Calculated properties

* (100) silicon carbide surface [F-43m], 19.6 Å slab, cut between atomic planes 1.09 Å apart, with Si outermost on one side and C on the other, reconstructed in a cell of 4.35 × 4.35 Å, on the side cut with C outermost, for the outermost C atom: r2SCAN (remark: may depend on the slab's thickness) QTAIM atomic charge -0.76 e, nearest-neighbor C-C distance 1.228 angstrom